formula, system, functional, remark, "thermal conductivity (lattice part, 200 K) [W/mK]", "thermal conductivity (lattice part, 400 K) [W/mK]", "thermal conductivity (lattice part, 600 K) [W/mK]"
zinc-blende silicon carbide, "Mo dopant on a Si site (MoSi), +2 charge state, 1 × 10²⁰ defects per cm³, excluding phonon scattering by free carriers", PBEsol (partly with r2SCAN force constants) + T-matrix and Boltzmann transport, "the same calculation in r2SCAN missed its lab check on dopants that give free carriers; the defect's scattering is probably a little low; may not be converged in the phonon mesh; from a small supercell, whose images affect the defect strongly", 255, 145, 105